With DFT (PBE), we obtain for ErFe2B2 (space group I4/mmm) (no spin) a formation energy of -0.45 eV per atom.

Calculations on I2O5 (space group Pc) with DFT (r2SCAN) yield a magnetic moment of 0.00 μB per atom.